Calculated properties

Calculations on the gas-phase dissociative ionization e⁻ + MoOF4 → MoOF3⁺ + F + 2 e⁻ with B2GP-PLYP-D3(BJ)//ωB97X-D3(BJ) (remark: not checked against measurements) yield a thermochemical threshold energy at 0 K of 13.39 eV.
With a collision-limit estimate on ωB97M-V//PBE0-D3(BJ) with Lindemann falloff, we obtain for the gas-phase reaction Si3H8 → SiH3SiH + SiH4 (remark: not checked against measurements) a log10 of an upper bound on the rate constant in s⁻¹ (300 °C, in 100 Pa of N2) of -2.4.
With r2SCAN with HSE06 band edges, we obtain for C on Al's site in Al7BN8 in Cm (an ordered alloy, on the 4b site with 4 N neighbours at a mean 1.90 Å) (remark: the host's gap may be too narrow; this method missed its lab check) a transition level above valence band (+1/-1) of 3.50 eV and a transition level below conduction band (+1/-1) of 1.58 eV.
Calculations on vacancy-assisted Mn migration in copper dialuminide in I4/mcm, #140 (occupying the Al lattice site, associated with a missing Al atom) with optB86b-vdW on r2SCAN geometries (remark: not checked against measurements) yield a solute-vacancy binding energy (positive if they attract) of 0.24 eV.
Calculations on CH3* on Si-terminated Mo5Si3(110) with rev-vdW-DF2 (remark: this method missed its lab check on binding energies) yield a harmonic free energy of adsorption at 10 Pa (200 °C) of -1.09 eV, a harmonic free energy of adsorption at 10 Pa (300 °C) of -0.84 eV and a harmonic free energy of adsorption at 10 Pa (400 °C) of -0.59 eV.
With transition-state theory on r2SCAN+rVV10, we obtain for the reaction Ta(NMe2)5 → Ta(NMe2)4* + NMe2* (Ta(NMe2)5 = pentakis(dimethylamido)tantalum) at a full inhibitor layer of (dimethylamino)trimethylsilane (bound by SiMe3(NMe2) → SiC5H14N* + ½ H2; 2.0 per nm²), less one molecule per cell, on bare W(110) slab (10 Pa gas pressure, 1.48 nm² cell) (remark: not checked against measurements; its electronic state is in doubt; the top may be a constrained point on the way into the layer; with estimated vibrations) a Arrhenius activation energy of the reaction from the adsorbed state (250 °C) of 0.94 eV, a log10 of the prefactor of the reaction from the adsorbed state in s⁻¹ (250 °C) of 9.6, a log10 of the rate constant of the reaction from the adsorbed state in s⁻¹ (250 °C) of 0.6 and a log10 of the forward rate per site in s⁻¹, ignoring the reverse reaction (250 °C) of -3.2.
Calculations on the reaction H(surface) + HCl(g) → Cl(surface) + H2(g) on H-terminated Si(110) surface, one H atop each top Si atom, after Cl substitution of 4.8 H nm⁻² (surface unit cell of 1.25 nm²) with HSE06//r2SCAN+rVV10 (remark: r2SCAN+rVV10 missed its lab check on metals) yield a mean reaction energy (from zero up to this coverage) of -0.57 eV and a mean reaction energy (from 2.4 per nm² up to this coverage) of -0.53 eV.
With r2SCAN+rVV10//rev-vdW-DF2, we obtain for the reaction Co(tmeda)Cl2* → Co(CH3N(CH3)CH2CHN(CH3)CH3)Cl2* + H* on Al/Co-terminated CoAl(110) (tmeda: tetramethylethylenediamine) (remark: the same calculation in rev-vdW-DF2 missed its lab check; the energy of spin polarization is rev-vdW-DF2's; may be off by tenths of an eV, from the treatment of spin; may be too high, as its change with spin is borrowed; the slab's lower magnetic state isn't used) an activation barrier from the adsorbed reactant of 1.40 eV.
Calculations on the F_Mo defect 3.1 Å beneath the Si-terminated surface of tetragonal MoSi2(112) (F moves off-site on relaxation) with rev-vdW-DF2 (remark: this method missed its lab check on pure metals) yield a substitution energy (F taken from gaseous HF minus ½ H2, Mo returned to solid Mo) of 3.39 eV and a segregation energy (from the like site 5.0 Å deep, negative if this site is favored) of -0.74 eV.
With r2SCAN+rVV10, we obtain for wurtzite AlN with Be on 8.33% of the cation sites and Ge on 8.33% of the cation sites (stress-free, one quasi-random Al40Be4Ge4N48 cell) an effective coordination number of Al of 4.0, a mean bond length of Al of 1.883 Å, an effective coordination number of Be of 4.0, a mean bond length of Be of 1.821 Å, an effective coordination number of Ge of 4.0 and a mean bond length of Ge of 1.869 Å.
With CCSD(T)//ωB97X-D3(BJ), we obtain for the CrO2(NH2)⁺ + NH2 + 2e⁻ channel in electron ionization of gas-phase CrO2(NH2)2 (remark: not checked against measurements; some of this molecule's thresholds have a large triples correction; a structure keeps a stray imaginary mode) a thermochemical threshold energy at 0 K of 12.18 eV.
Calculations on [WO2(OH)(H2O)3]+ in water (six-coordinate, distorted octahedral, singlet spin state) with ωB97M-V/SMD//B3LYP-D4 with no outer waters yield an intrinsic atomic orbital charge on W of 2.07 e, a mean intrinsic atomic orbital charge per water ligand of 0.20 e, an intrinsic atomic orbital charge on the hydroxide ligand of -0.34 e, a mean intrinsic atomic orbital charge per oxo ligand of -0.66 e and an intrinsic atomic orbital charge on the most positive H of 0.460 e.
Calculations on a Zn atom (neighbours O at 1.95, 1.97, 2.00 and 2.04 Å; nearest metal Ga at 2.97 Å; 2.4 Å from the defect) at an O vacancy holding one H (charge 0; as H on metal; the missing O was bonded to 2 Ga and 1 Zn; nearest metals Zn at 1.8 Å, Ga at 1.9 Å, Zn at 2.5 Å, Ga at 2.8 Å and Ga at 3.3 Å) in amorphous GaZnO_x (Ga/Zn = 1/1) with LAK on r2SCAN geometries (remark: not checked against measurements; a learned potential made the glass; the isotropic part lacks core polarization; this form is never the stable one in HSE06) yield an isotropic ⁶⁷Zn hyperfine coupling of 11.7 MHz, a principal ⁶⁷Zn hyperfine value (smallest in size) of 11.0 MHz, a principal ⁶⁷Zn hyperfine value (middle in size) of 11.3 MHz and a principal ⁶⁷Zn hyperfine value (largest in size) of 12.9 MHz.
With r2SCAN-D4//PBE0-D3(BJ), we obtain for the gas-phase reaction Ti(NEt2)4 → TiH(NEt2)3 + EtN=CHMe (remark: not checked against measurements) a reaction enthalpy at 298 K of 162.6 kJ/mol.
Calculations on the gas-phase dissociative ionization e⁻ + AlH3(py) → AlH3 + pyridine⁺ + 2 e⁻ (py: pyridine) with ωB97M-V//ωB97X-D3(BJ) (remark: not checked against measurements) yield a thermochemical threshold energy at 0 K of 10.36 eV.
With CCSD(T)//ωB97X-D3(BJ), we obtain for the gas-phase dissociative ionization e⁻ + Bi(vinyl) → Bi⁺ + C2H3 + 2 e⁻ (remark: not checked against measurements; an atom's spin-orbit lowering may be too small) a thermochemical threshold energy at 0 K of 9.33 eV.
Calculations on ZrO2:B (Pca2₁, 6.25% cation-site substitution, 1.56% of O sites vacant for charge balance) (zero stress, one Zr30B2O63 SQS supercell, coherent switching, oxygen moving across the cation planes, Pbcm pathway) with r2SCAN+rVV10 yield a mean travel of the anions relative to the cations of 0.676 Å and an effective charge of an anion over its travel of -1.98 e.
Calculations on Al–CH3CH(CH2)CH3 bond cleavage in Al(CH3CH(CH2)CH3)* to give Al* + CH3CH(CH2)CH3* on the Al-terminated (110) surface of Al3Ti with r2SCAN+rVV10//rev-vdW-DF2 (remark: the same calculation in rev-vdW-DF2 missed its lab check) yield an activation barrier from the adsorbed reactant of 1.25 eV.
With PBE0-D3(BJ)//ωB97X-D3(BJ), we obtain for gaseous HfCp2F2 (name: bis(cyclopentadienyl)difluorohafnium) (remark: not checked against measurements; more diffuse functions might bind the anion more; the ion is at best metastable; a dipole-bound anion wouldn't show in this basis) an adiabatic electron affinity of -0.16 eV.
Calculations on a Zn atom (bonded to 5 O; to 6 O without the defect; 2.28 Å from the defect) at interstitial H (charge -1; as a hydroxyl; nearest metals Zn at 2.2 Å, Zn at 2.3 Å, In at 2.5 Å, In at 2.6 Å and In at 2.7 Å) in a-InGaZnO4 (cooling rate 270 K/ps) with LAK on r2SCAN geometries (remark: such values missed their lab check; a learned potential made the glass; metals trap two of the electrons, and in HSE06 such forms are almost never as stable as charge +1; includes a lasting rearrangement of the glass) yield a quadrupole coupling C_Q of ⁶⁷Zn of -18.4 MHz.
Calculations on O vacancy near the amorphous Al2O3/amorphous InGaZn4O7 interface (d = 3.9 Å from interface 2 into a-Al2O3, local coordination 4 × Al) with TASK (remark: one site in one model; a nearby site is lower; a lower state of another sort isn't counted; a lower structure may be missing; the same calculation in HSE06 missed its lab check) yield an effective correlation energy U (charge +1) of -0.43 eV.
With rev-vdW-DF2, we obtain for the reaction IrO(hfac)* → Ir(hfac)* + O* on Ir(111) (hfac: hexafluoroacetylacetonate) (remark: this method puts whole depositions too far uphill) a reaction energy (each species adsorbed separately) of -0.03 eV.
Calculations on the reaction Hf(NMe2)4 → HfC6H18N3* + C2H6N* (Hf(NMe2)4 = tetrakis(dimethylamido)hafnium) on Mo(110), with half a layer of O in threefold hollows (2×1) (1.12 nm² cell) with optB88-vdW//r2SCAN+rVV10 (remark: not checked against measurements) yield a reaction energy (from the separated reactants to the adsorbed products, with the surface annealed) of -3.15 eV.
With ωB97M-V/SMD//B3LYP-D4 with no outer waters, we obtain for the uncharged aqueous species [Cu(NH2OH)(OH)] (linear, singlet, ligand bound by 1 amine N, protonated at O on N; ligand, in any protonation state: hydroxylamine) a HOMO energy of -9.018 eV, a LUMO energy (may be a diffuse state) of 0.779 eV, a continuum solvation energy of -95.9 kJ/mol and a dipole moment of 7.48 D.
With DFT (r2SCAN), we obtain for Ce-substituted Pca2₁ Hf0.5Zr0.5O2, 12.5% of cation sites (mechanically free, single SQS configuration Hf14Zr14Ce4O64, uniform polarization flip, spacer layers turn polar and polar layers turn into spacers) (remark: not checked against measurements; another path to the same state is lower) a switching barrier of 59.3 meV per formula unit.
With optB88-vdW//rev-vdW-DF2, we obtain for the reaction H2O* + Cl* → HCl* + OH* on the Co/Si-terminated CoSi2(110) surface (remark: not checked against measurements) a reaction energy (each species adsorbed separately) of 0.29 eV.
With rev-vdW-DF2, we obtain for Ti(N(CH3)2)2Cl2 adsorbed on Al-terminated γ-TiAl(110) a shortest bond from adsorbate Ti to surface Ti of 2.81 Å, a shortest bond from adsorbate Ti to surface Al of 2.88 Å, a shortest bond from adsorbate N to surface Al of 1.96 Å, a shortest bond from adsorbate Cl to surface Al of 2.44 Å, a Ti-N bond length within the adsorbate of 2.29 Å and a C-N bond length within the adsorbate of 1.48 Å.
Calculations on the Σ3 (111)[1-10] symmetric tilt grain boundary (coherent twin) in fcc Cu with LAK + Landauer transport (remark: the same calculation in r2SCAN missed its lab check) yield a specific resistance of 0.0271 fΩ m², a mean electron reflection probability of 2.94 % and a Landauer conductance per area of 1.083 ×10¹⁵ S/m².
With rev-vdW-DF2//r2SCAN+rVV10, we obtain for the reaction [C5H7O2]* + Ru(C6H6)(chd) → [C5H7O2]Ru(C6H6)* + chd (Ru(C6H6)(chd) = (benzene)(1,3-cyclohexadiene)ruthenium) at a full inhibitor layer of acetylacetone (enol) (bound by Hacac → C5H7O2* + ½ H2; 3.4 per nm²) on pristine (100) surface of TiN (1.78 nm² surface unit cell) (remark: not checked against measurements; from a constrained structure, not a true saddle; its electronic state is in doubt) an activation barrier (from the adsorbed state) of 5.51 eV.
Calculations on CH3NCH2 on the mixed aluminum/scandium-terminated Al3Sc (111) surface with rev-vdW-DF2 (remark: this method missed its lab check) yield an adsorption energy (negative if bound) of -2.03 eV and a formation energy (against CH4(g), NH3(g) and H2(g)) of 1.08 eV.
Calculations on an F atom (bonded to Al of the surface; accepting 2 H bonds from N) of reacted HF (split into F (on Al) and H (on N)) on (3NH2 + NH3)/AlN(0001) with one adsorbate on each top-layer Al (adsorbed at a surface density of 1.00 × 10¹⁴ per cm²) with PBEsol ΔSCF on r2SCAN+rVV10 geometries (remark: not checked against measurements; the slab has an unscreened polarization field; other products may be lower) yield a core-level F 1s binding-energy shift (relative to F bonded to H in gaseous HF) of -5.40 eV.
With B2GP-PLYP-D3(BJ)//ωB97X-D3(BJ), we obtain for the electron-induced ion-pair dissociation of gaseous Mn(CO)5 into CO⁺ and Mn(CO)4⁻ (remark: not checked against measurements) a thermochemical threshold energy at 0 K of 13.25 eV.